Calculated properties

We ran RPBE on H diffusion along the Σ3(111)[1-10] symmetric tilt GB in fcc Cu (remark: the same calculation in r2SCAN missed its lab check) and found that its activation energy for diffusion along [1-10] (including any defect formation energy) is 0.31 eV, its activation energy for diffusion along [11-2] (including any defect formation energy) is 0.31 eV, its minimum activation energy over directions, referenced to bulk diffusion is 0.00 eV and its activation energy in the easiest direction minus the bulk value, plus the segregation energy is 0.00 eV.
We ran PBEsol on lattice diffusion of Pd in Ir (remark: the same calculation in r2SCAN missed its lab check) and found that its diffusion activation energy Q, including any defect formation is 4.54 eV.
When W diffusion along the Σ7 (0001) twist grain boundary in hcp Ru is calculated with PBEsol (remark: the same calculation in r2SCAN missed its lab check), the activation energy for diffusion along [3-1-20] (including any defect formation energy) is 3.73 eV, the activation energy for diffusion along [-15-40] (including any defect formation energy) is 3.73 eV, the minimum activation energy over directions, referenced to bulk diffusion is -1.83 eV and the activation energy in the easiest direction minus the bulk value, plus the segregation energy is -1.97 eV.
When Bi lattice diffusion in face-centred cubic Rh is calculated with PBEsol (remark: the same calculation in r2SCAN missed its lab check), the diffusion activation energy Q, including any defect formation is 3.51 eV.
We ran r²SCAN on Nb in bcc Mo (lattice diffusion) (remark: this method missed its lab check) and found that its diffusion activation energy Q, including any defect formation is 4.44 eV.
When C diffusion along the Σ5 (310)[001] symmetric tilt grain boundary in bcc W is calculated with PBEsol (remark: the same calculation in r2SCAN missed its lab check), the activation energy for diffusion along [001] (including any defect formation energy) is 2.00 eV, the activation energy for diffusion along [1-30] (including any defect formation energy) is 2.00 eV, the minimum activation energy over directions, referenced to bulk diffusion is 0.44 eV and the activation energy in the easiest direction minus the bulk value, plus the segregation energy is -2.46 eV.
When S diffusion along the coincident-site Ru(0001)/TiN(111) heterointerface (N-terminated TiN) (matched at 16:13 surface cells, rotated by 13.9°, TiN strained by 0.3% and 0.3%) is calculated with RPBE (remark: the same calculation in r2SCAN missed its lab check; an idealized interface), the activation energy for diffusion along [2-1-10] (including any defect formation energy) is 2.27 eV, the activation energy for diffusion along [01-10] (including any defect formation energy) is 2.27 eV, the minimum activation energy over directions, referenced to bulk diffusion is -0.49 eV and the activation energy in the easiest direction minus the bulk value, plus the segregation energy is -2.32 eV.
We ran r²SCAN on Bi hopping along the Cu/TiN coincidence interface (Cu(111) ∥ TiN(111), N-terminated) (matched at 4:3 surface cells, rotated by 30°, TiN strained by -2.4% and -2.4%) (remark: this method missed its lab check; an idealized interface) and found that its activation energy for diffusion along [-101] (including any defect formation energy) is 1.27 eV, its activation energy for diffusion along [1-21] (including any defect formation energy) is 1.27 eV, its minimum activation energy over directions, referenced to bulk diffusion is -0.19 eV and its activation energy in the easiest direction minus the bulk value, plus the segregation energy is -0.41 eV.